Computed values

At the HISS level, MgTi2Ir3 (P4/mmm) shows a density of states within about 0.2 eV of the Fermi level of 0.320 states/eV per atom.